Computed values

* Sr3Cu2Ga7 (space group C2/m), Zn substituting for Cu, 1 in 6: HSE06 hybrid DFT electronic density of states near the Fermi level (within about 0.4 eV) 0.314 states/eV per atom
* MoCrC2 (space group P63/mmc): r2SCAN meta-GGA electronic density of states near the Fermi level (within about 0.4 eV) 0.569 states/eV per atom
* RhIrSr6C6P4N2 (space group Pm, monoclinic): CAM-B3LYP volume per atom 22.3 A^3/atom
* VMo4Ge3 (space group C2/c): HSE06 hybrid DFT electronic density of states near the Fermi level (within about 0.4 eV) 0.432 states/eV per atom
* NbZr3HfN5 (space group I4mm, tetragonal), neutral missing Hf atom, 50-atom cell: r2SCAN meta-GGA (remark: doubtful: the cells may differ in a second way, such as a distortion that only some of them made, so their differences needn't come from the stated change) mean radial displacement of the defect's first coordination shell (positive outward) 0.092 Å, maximum host-atom displacement Δr_max 0.161 Å
* 413 MAX phase AlTi4N3: PBEsol+DMFT max. long-lived d moment (PM state) 0.081 μ_B, largest instantaneous d-electron local moment 1.537 μ_B
* HfAsP (space group P4/nmm, tetragonal): HSE06 hybrid DFT electronic density of states near the Fermi level (within about 0.4 eV) 0.275 states/eV per atom
* HgSe (space group Pnma, orthorhombic), two-dimensional (2D) nanosheet, 1 layer: HISS electron effective mass 0.33 m0
* ordered Cs2S0.5Se0.5 (space group R-3m, rhombohedral): MACE-MPA-0 (machine-learned potential) GH 8.83 GPa, Young's modulus (Voigt–Reuss–Hill average) 22.79 GPa, elastic stiffness constant C11 33.80 GPa, elastic stiffness constant C12 13.71 GPa, elastic stiffness constant C13 12.36 GPa, elastic stiffness constant C33 22.62 GPa
* Ge3S2Se4, two-dimensional (2D) nanosheet: HSE06 hybrid DFT (remark: doubtful: the result may owe much to the strain of another method's geometry) calculated electronic band gap 0.19 eV
* AlRu4Ti3 (space group I4/mmm, tetragonal): r2SCAN meta-GGA electronic density of states near the Fermi level (within about 0.2 eV) 0.363 states/eV per atom
* Al4NiPtIr2 (space group P4mm, tetragonal): GGA-PBEsol electronic density of states near the Fermi level (within about 0.4 eV) 0.292 states/eV per atom
* BiLa6O12 (space group R-3, rhombohedral), F incorporated on the O sublattice (next to 1 Bi), 1 in 24: SevenNet-l3i5 (machine-learned potential) substitution energy -2.81 eV
* CoSeS (space group P213): r²SCAN+rVV10 electronic density of states near the Fermi level (within about 0.4 eV) 0.752 states/eV per atom
* rutile VO2 (100) (space group P4_2/mnm, tetragonal), 6.8 Å film: r2SCAN meta-GGA vacuum work function 5.95 eV [measured: VO2 (P21/c): work function 4.81 eV]
* FeMg2BaH8 (space group P-3m1, trigonal), neutral missing H atom (1-fold site), 36-atom cell: r²SCAN+rVV10 cell spin magnetic moment 1 μ_B, maximum site-projected spin moment 0.418 μ_B
* CrRb2H5 (space group P4/mmm, tetragonal), Ni incorporated on the Cr sublattice, 1 in 4: r²SCAN+rVV10 (remark: not the ground state) substitution energy -0.03 eV
* HfIn2Se3 (space group P2_1/m, monoclinic): rVV10 a-axis length 8.194 Å, b 3.915 Å, cell length c 10.70 Å, density ρ 6.295 g/cm³, average distance from each atom to its closest neighbor 2.807 Å, conventional unit-cell parameter β 97.40 deg
* Ga4NP3 (11-20) (space group P3m1, trigonal), 5.5 Å film: r2SCAN meta-GGA electron affinity (EA) 4.28 eV
* Hf2V2C3 (space group C2/m), (001) surface, 14.9 Å film: HISS net spin moment 0.14 μB/atom
* Sn4Ag9Au3 (space group P3m1, trigonal), Pd incorporated on the Ag sublattice (site 4 of 9), 11.1% Pd: r²SCAN+SOC electronic density of states near the Fermi level (within about 0.4 eV) 0.335 states/eV per atom
* Bi2Te3-type In2Te3 (space group R-3m), Ge substituting for Te (6-fold site), 1 in 21: rVV10 electronic density of states near the Fermi level (within about 0.4 eV) 0.502 states/eV per atom
* Ni5Pd2Co2 (space group C2/m, monoclinic): MACE-MPA-0 (machine-learned potential) formation energy 0.03 eV per atom
* Co2LaSiP (space group I4mm, tetragonal), Se incorporated on the P sublattice, 1 in 5: AM05 electronic density of states near the Fermi level (within about 0.4 eV) 0.738 states/eV per atom, spin polarization around the Fermi energy 5.70 %, cell spin magnetic moment 5.773 μ_B, maximum site-projected spin moment 0.628 μ_B